Simulation summary

MgTiCdGa (Pmmm, #47), -1.5% biaxial strain in the (010) plane, other dimensions held by vdW-DF2 → density of states within about 0.2 eV of the Fermi energy 0.562 states/eV per atom, average Fermi velocity 3.794 10⁵ m/s, strain energy 4.806 meV/atom, direction-averaged in-plane stress σip (positive for tension) -2.460 GPa
Rh5Cu3 (Cmmm), on the lattice of Pt5Cu3 by PBEsol+SOC → density of states within about 0.2 eV of the Fermi energy 1.576 states/eV per atom
ErZrCo2 (Fm-3m, #225), -3% biaxial strain in the (110) plane by HSE06 → density of states within about 0.2 eV of the Fermi energy 0.395 states/eV per atom, spin polarisation in the vicinity of the Fermi level 30.45 %, highest spin magnetic moment among all atomic sites 2.748 μ_B, strain energy 22.89 meV/atom, direction-averaged in-plane stress σip (positive for tension) -6.974 GPa
Mo2SnSe6 (Cm, #8), -2.4% biaxial strain in the (001) plane by r²SCAN+D3(BJ) → density of states within about 0.2 eV of the Fermi energy 0.296 states/eV per atom, strain energy 8.284 meV/atom, direction-averaged in-plane stress σip (positive for tension) -2.557 GPa
Bi3S4 (R-3m, #166), -0.8% biaxial strain in the (0001) plane by LDA → density of states within about 0.2 eV of the Fermi energy 0.396 states/eV per atom, strain energy 1.042 meV/atom, direction-averaged in-plane stress σip (positive for tension) -0.653 GPa
TiNiCu4Al2 (Pmmm), +2% biaxial strain in the (010) plane by r²SCAN → density of states within about 0.2 eV of the Fermi energy 0.551 states/eV per atom
MgCuSTe (P4/mmm, #123), at 3 GPa by GGA-PBEsol → density of states within about 0.2 eV of the Fermi energy 0.400 states/eV per atom, average Fermi velocity 5.514 10⁵ m/s
Ti2VPtN (P4/mmm, #123) by r²SCAN → density of states within about 0.2 eV of the Fermi energy 0.580 states/eV per atom
Ru2Ni3Al3Si2 (Amm2, #38) by HISS → density of states within about 0.2 eV of the Fermi energy 0.169 states/eV per atom
Sr2CdPd4Sb3 (P-4m2, #115) by AM05 (remark: doubtful) → density of states within about 0.2 eV of the Fermi energy 0.416 states/eV per atom
delafossite PtCoO2 by HSE06 → density of states within about 0.2 eV of the Fermi energy 0.063 states/eV per atom
MnPtCu2 (P4/mmm, #123) by PBEsol+SOC → density of states within about 0.2 eV of the Fermi energy 0.364 states/eV per atom, highest spin magnetic moment among all atomic sites 3.790 μ_B, magnitude of the largest atomic orbital magnetic moment 0.041 μ_B